First-principles data

Formula & Symmetry & Case & Method & Remark & Result \\
\hline
zincite (zinc monoxide) & - & S–N complex (SO–NO), charge 0, spin 1/2, about Cs symmetry, nucleus: Zn with 3 O at 1.96 to 1.99 Å and 1 N at 1.97 Å, 1.97 Å from the atom with the most spin, mean of 2 alike & HSE06 & - & quadrupole coupling eQVzz/h of ⁶⁷Zn 6.21 MHz; field-gradient asymmetry η 0.50; net spin on the atom (in its Voronoi cell) 0.028 electrons; net s spin on the atom (in its PAW sphere) -0.001 electrons; net p spin on the atom (in its PAW sphere) 0.006 electrons; net d spin on the atom (in its PAW sphere) 0.022 electrons \\
InGaZnO4 & P2/m & interstitial N, Ga and Zn ordered in rows, charge 0, spin 1/2, about Cs symmetry, nucleus: Zn with 4 O at 1.96 to 1.99 Å, 3.22 Å from the atom with the most spin, mean of 2 alike & DD-PBE0 on HSE06 geometries & - & quadrupole coupling eQVzz/h of ⁶⁷Zn 9.90 MHz; net spin on the atom (in its Voronoi cell) 0.001 electrons \\
wurtzite gallium mononitride & - & Zn–In complex (ZnGa–InGa), charge 0, spin 1/2, about Cs symmetry, nucleus: Zn with 4 N at 1.98 to 2.13 Å, part of the defect, 2.13 Å from the atom with the most spin & PBEsol on HSE06 geometries & - & quadrupole coupling eQVzz/h of ⁶⁷Zn 27.2 MHz; net spin on the atom (in its Voronoi cell) 0.039 electrons \\
β-gallia & C2/m & Zn–S complex (ZnGa–SO), charge 0, spin 1/2, on the Ga site with 4 O at a mean 1.84 Å and the O site with 3 Ga at a mean 1.91 Å, about Cs symmetry, nucleus: Zn with 3 O at 1.87 to 1.89 Å and 1 S at 2.31 Å, part of the defect, 2.31 Å from the atom with the most spin & DD-PBE0 on HSE06 geometries & this charge is never the stable one & quadrupole coupling eQVzz/h of ⁶⁷Zn 42.9 MHz; net spin on the atom (in its Voronoi cell) 0.021 electrons \\
α-aluminium oxide & - & Zn–Y complex (ZnAl–YAl), charge +2, spin 3/2, about C1 symmetry, nucleus: Zn with 4 O at 1.88 to 2.05 Å, part of the defect, 2.49 Å from the atom with the most spin & PBEsol on HSE06 geometries & the ground state is unsure & quadrupole coupling eQVzz/h of ⁶⁷Zn 30.4 MHz; net spin on the atom (in its Voronoi cell) 0.065 electrons \\
wurtzite aluminium nitride & P6$_3$mc & Zn–Be complex (ZnAl–BeAl), charge +1, spin 3/2, about Cs symmetry, nucleus: Zn with 4 N at 1.91 to 2.17 Å, part of the defect, 5.13 Å from the atom with the most spin & DD-PBE0 on HSE06 geometries & a lower, rearranged state exists; a state with opposed spins is lower; the ground state is unsure & quadrupole coupling eQVzz/h of ⁶⁷Zn -44.9 MHz; net spin on the atom (in its Voronoi cell) 0.104 electrons \\